DFT results

tetragonal Pd6MnTi in P4/mmm; MACE-MPA-0 (machine-learned potential); formation energy -0.47 eV atom⁻¹
rhombohedral In4BSb2As3 in R3m; DFT-HSE06 (remark: doubtful: it includes the strain energy of another functional's geometry); formation energy 0.07 eV atom⁻¹
trigonal AgFeTaO6 in P312; DFT-PBEsol; formation energy -1.51 eV atom⁻¹
cubic Mo5MgS8 in F-43m; DFT-HSE06; formation energy -0.66 eV atom⁻¹